Computed values

[r²SCAN] LaSbTe [P4/nmm], (100) surface, 6.5 Å film (remark: doubtful: it includes the strain energy of another functional's geometry): surface energy = 0.94 J/m²
[GGA-PBE] Pd1 Pt1 (1 0 0) surface [C2/m], 4.6 Å slab: density of states within about 0.2 eV of the Fermi level = 2.229 states/eV per atom
[r²SCAN] Se1 Te1 W1 [P-3m1], free-standing 2D crystal, 4L: ionization potential = 3.59 eV
[rigid-ion Morse (force field)] ordered Ba0.5Sr0.5TiO3 [Fm-3m]: shear modulus (Hill average) = 91.66 GPa, Young's modulus (Hill average) = 232.1 GPa, Poisson's ratio (Hill average) = 0.266, longitudinal speed of sound in a polycrystal = 7.197 km/s, transverse speed of sound in a polycrystal = 4.063 km/s, elastic Debye temperature = 580.4 K